| crystal | space group | system | theory | result |
|---|---|---|---|---|
| Sc4Ga2N | I4/mmm | - | GGA-PBEsol | minimum optical phonon frequency ω_min at the Γ point (imaginary modes negative) 117.0 cm⁻¹ |
| TaPt5 | Cmmm | at 2 GPa | PET-MAD-S 1.6 (machine-learned potential) | minimum optical phonon frequency ω_min at the Γ point (imaginary modes negative) 89.02 cm⁻¹ |
| InAlP2 | P3m1 | at 1 GPa | GFN1-xTB (tight binding) | minimum optical phonon frequency ω_min at the Γ point (imaginary modes negative) 51.04 cm⁻¹ |
| RbLi2BiBr3Cl3 | P1 | +1% biaxial strain in the (100) plane, other dimensions held | GGA-PBEsol | minimum optical phonon frequency ω_min at the Γ point (imaginary modes negative) 36.86 cm⁻¹; ε_∞ (isotropic average) 3.125; polarization-averaged long-wavelength refractive index 1.768 |